Task: estimate the DFT (r2SCAN) result for the (110) surface of CdSn4Te5 [I4] (13.9 Å film) (remark: doubtful: it includes the strain energy of another functional's geometry).
Answer: surface energy σ 0.26 J/m^2

Task: estimate the DFT (PBEsol) result for rhombohedral CuPbF6 [R-3, rhombohedral].
Answer: density of states N(E) averaged over approximately EF ± 0.2 eV 0.321 states/eV per atom, spin polarization around the Fermi energy -99.54 % and largest on-site spin moment 0.779 μ_B

Q: What does DFT (r2SCAN) give for a film, in (100) orientation, of Rh2Ge (t ≈ 11 Å, outermost Rh atoms replaced with Co) (remark: doubtful)?
A: The work function Φ is 4.35 eV.

Q: What does DFT (LDA) give for a P-for-Se substitution (site 4 of 4) in a sheet of Zr3TaSe8 (with 6.25% phosphorus) (remark: doubtful)?
A: The work function Φ is 5.36 eV.

Task: estimate the hybrid DFT (HSE06) result for a Br-for-I substitution in a sheet of AcPtI (with 25% bromine) (remark: doubtful: differences from other cells or methods may come from unequal k-meshes, smearings or other settings).
Answer: z_max − z_min of the atomic positions 8.401 angstrom and ΔA_atom/A_atom -0.842 %

Q: What does r²SCAN+D3(BJ)+SOC give for a (11-20)-oriented hexagonal Nb2CSi surface [P6_3/mmc, hexagonal] (film 4.8 angstroms in thickness)?
A: The work function Φ is 4.05 eV.

Q: What does PET-OMat-S (machine-learned potential) give for In substituting for Ge (site 2 of 2) in HfGe3O8 [C2/m] (1 in 9)?
A: The energy of substitution is 1.85 eV.

Task: estimate the PET-MAD-S 1.6 (machine-learned potential) result for Au6Mg5Cu3 [Amm2].
Answer: ω_max(Γ) of the simulation cell 345.0 cm^-1

Task: estimate the DFT (r2SCAN) result for a (100)-oriented tetragonal YScAs surface [P4/nmm, tetragonal] (film 6.1 angstroms in thickness).
Answer: mean distance to the closest neighbouring atom 2.857 angstrom, film thickness (nucleus to nucleus) 4.612 angstrom and minimum nearest-neighbour distance 2.772 angstrom

Q: What does DFT (PBEsol) give for a K-for-Ba substitution in tetragonal BaMg2AuAg [I4mm, tetragonal] (substitution level 1/5)?
A: The energy of substitution is 1.26 eV.

Q: What does DFT (LDA) give for monoclinic Mg2Zn8Se2TeS7 [Pm, monoclinic]?
A: The directionally averaged hole effective mass (harmonic mean) is 0.353 mₑ.

Task: estimate the SG4 result for Sr2NiGe2 [C2/m].
Answer: density of states N(E) averaged over approximately EF ± 0.2 eV 0.653 states/eV per atom